DFT results

TiCu2 in Cmcm was studied in HSEsol, where its density of states within about 0.4 eV of the Fermi level equals 0.292 states/eV per atom.
The neutral indium vacancy (9-fold site) in La3NiIn5 in P31m (supercell of 27 atoms) was studied in DFT (PBEsol), where its density of states within about 0.4 eV of the Fermi level equals 0.623 states/eV per atom.
Within HSE06+D3(BJ), an indium substitutional on tantalum in TaS2 in R-3m (14.3% In substitution) (remark: doubtful: the cells may differ in a second way, such as a distortion that only some of them made, so their differences needn't come from the stated change) is found to have a density of states within about 0.4 eV of the Fermi level of 0.239 states/eV per atom.
A chlorine substitutional on carbon (site 2 of 2) in ordered Hf0.5Ti1.5NbC3 in C2/m (substituted fraction x = 1/18) was studied in r2SCAN meta-GGA, where its density of states within about 0.4 eV of the Fermi level equals 0.267 states/eV per atom.
Within r2SCAN meta-GGA, Ni2CuAl5 in R3m is found to have a density of states within about 0.4 eV of the Fermi level of 0.433 states/eV per atom.
Co3Pt2NiSi3 in P3m1 was studied in r2SCAN+rVV10+SOC, where its density of states within about 0.4 eV of the Fermi level equals 0.588 states/eV per atom.
A copper substitutional on rhodium (site 3 of 3) in Ru5Rh3Pt2 in P3m1 (16.7% Cu substitution) was studied in HSE06 hybrid DFT, where its density of states within about 0.4 eV of the Fermi level equals 0.825 states/eV per atom.
Within HISS, neutral platinum on the magnesium site in Mg2PtPd3 in Cmmm (supercell of 36 atoms) is found to have a density of states within about 0.4 eV of the Fermi level of 0.305 states/eV per atom.